Calculated properties

AlCu (space group P-6m2) by LDA => density of states within about 0.2 eV of the Fermi energy 0.226 states/eV per atom, mean Fermi velocity ⟨v_F⟩ 8.147 10⁵ m/s
VPtNi (space group Pmmm), +1.5% biaxial strain in the (001) plane by PBEsol => density of states within about 0.2 eV of the Fermi energy 0.843 states/eV per atom, energy difference ΔE with respect to the unstrained lattice 8.406 meV/atom, mean biaxial stress (tension positive) 6.865 GPa
Ga₃AlN₃P (space group #156), [0001]–[1-100] shear strain: +2.25% by PBE => density of states within about 0.2 eV of the Fermi energy 0.058 states/eV per atom
PdCd₂ (space group #140) by WC (remark: doubtful) => density of states within about 0.2 eV of the Fermi energy 0.243 states/eV per atom
W₇Mo (space group #115), uniaxially strained by +0.8% along [001] by PBE => density of states within about 0.2 eV of the Fermi energy 0.327 states/eV per atom, energy difference ΔE with respect to the unstrained lattice 1.620 meV/atom, axial stress under uniaxial loading (tensile positive) 4.112 GPa
HfSnSe₄ (space group #65) by PBE => density of states within about 0.2 eV of the Fermi energy 0.205 states/eV per atom
L21 Ni₂MnSn by revTPSS => density of states within about 0.2 eV of the Fermi energy 0.596 states/eV per atom, mean Fermi velocity ⟨v_F⟩ 4.839 10⁵ m/s, spin polarisation near the Fermi level -25.82 %, maximum local spin moment 3.537 μ_B
GeBiGaS4 (space group I-4m2), at 1 GPa by PBE => density of states within about 0.2 eV of the Fermi energy 0.108 states/eV per atom